formula; space group; system; functional; result
rhombohedral MoRh; No. 166; +1% isotropic strain within the (0001) plane; DFT (PBEsol); "near-Fermi-level density of states (DOS, window half-width ≈ 0.2 eV) 0.899 states/eV per atom; average vF 6.002 10⁵ m/s; strain energy Es 5.073 meV/atom; mean in-plane stress (negative in compression) 5.804 GPa"
tetragonal Ca2AuGaO4; No. 123; -; r2SCAN+rVV10; near-Fermi-level density of states (DOS, window half-width ≈ 0.2 eV) 0.143 states/eV per atom
trigonal ordered Sn1.5Si1.5C; No. 156; -; DFT (LDA); near-Fermi-level density of states (DOS, window half-width ≈ 0.2 eV) 0.376 states/eV per atom
tetragonal LaAgV2O6; No. 123; pressurized to 8 GPa; SCAN; "near-Fermi-level density of states (DOS, window half-width ≈ 0.2 eV) 0.230 states/eV per atom; spin polarization ratio near the Fermi energy 98.75 %; largest atomic spin magnetic moment 1.043 Bohr magnetons"
orthorhombic HfIrSi2; No. 31; -; DFT (PBE); near-Fermi-level density of states (DOS, window half-width ≈ 0.2 eV) 0.396 states/eV per atom
rhombohedral Li2Ag4ZnPb; No. 166; -1.2% isotropic strain within the (0001) plane; rSCAN; near-Fermi-level density of states (DOS, window half-width ≈ 0.2 eV) 0.267 states/eV per atom
AuGa2; Fm-3m; -; revPBE+D3(BJ); "near-Fermi-level density of states (DOS, window half-width ≈ 0.2 eV) 0.305 states/eV per atom; average vF 11.18 10⁵ m/s"
Ba2AlTaSe6; P4/mmm; at 3 GPa; DFT (r2SCAN); near-Fermi-level density of states (DOS, window half-width ≈ 0.2 eV) 0.167 states/eV per atom